When In(Cd) (site 2 of 2) in As1 Cd2 Hg1 I3 (Pm) (site fraction 1/8) is calculated with HSE06 hybrid DFT, the computed widest gap in the density of states around E_F is 1.279 eV and the computed HOMO-LUMO energy gap ΔE_HL is 0.000 eV. We ran HSE06 hybrid DFT on Ba1 Ga2 Se4 (Cccm) and found that its computed widest gap in the density of states around E_F is 2.884 eV and its computed HOMO-LUMO energy gap ΔE_HL is 2.884 eV. We ran mBEEF on Ru(Ir) in Al1 F6 Ir1 (R-3) (site fraction 1/4) and found that its computed widest gap in the density of states around E_F is 1.488 eV and its computed HOMO-LUMO energy gap ΔE_HL is 1.101 eV. We ran r2SCAN meta-GGA on Ge(Si)[0] (site 2 of 5) in Ge1 Si5 (P63mc) (48-atom supercell) and found that its computed widest gap in the density of states around E_F is 0.536 eV and its computed HOMO-LUMO energy gap ΔE_HL is 0.536 eV. We ran HSE06+D3(BJ) on S(Te) (next to 1 Ga and 2 In) in Ga7 In1 Se6 Te2 (P1) (site fraction 1/4) and found that its computed widest gap in the density of states around E_F is 1.168 eV and its computed HOMO-LUMO energy gap ΔE_HL is 1.168 eV. When Cr1 Mg2 S8 Y3 (R-3m) is calculated with HSEsol, the computed widest gap in the density of states around E_F is 1.943 eV, the computed HOMO-LUMO energy gap ΔE_HL is 1.943 eV and the maximum atom-resolved spin moment is 3.067 μ_B. When Vac(Zn)[0] (site 3 of 3) in K1 Na1 O4 Zn3 (Cm) (27-atom supercell) is calculated with r2SCAN+D4, the computed widest gap in the density of states around E_F is 1.839 eV and the computed HOMO-LUMO energy gap ΔE_HL is 0.000 eV. When Vac(Cs)[0] in As2 Cs1 In1 Mg1 (C2/m) (30-atom supercell) is calculated with mBJ, the computed widest gap in the density of states around E_F is 1.618 eV and the computed HOMO-LUMO energy gap ΔE_HL is 0.000 eV.